Calculated properties

With r²SCAN, we obtain for a neutral tin vacancy (VSn) in Sn2InY2 (P4/mbm) (relative to the pure elements, supercell of 30 atoms) (remark: doubtful) an E_f of 1.09 eV.
With optPBE-vdW, we obtain for a neutral Pt-on-P antisite in BaPtP2 (P2/m) (32-atom cell, from the pure elements) (remark: doubtful: it includes the strain energy of another functional's geometry) an E_f of 1.09 eV.